Calculated properties

Fe2Ge (I4/mmm) by HSE -> calculated band gap 0.0 eV
monoclinic RbTl₂UTe₄ (P2/m) by HSE -> calculated band gap 0.0 eV
tetragonal ZnIn₃ (P4/mmm) by r²SCAN -> calculated band gap 0.0 eV
orthorhombic Cs₂ZnPo₂ (Ibam) by HSE -> calculated band gap 2.1 eV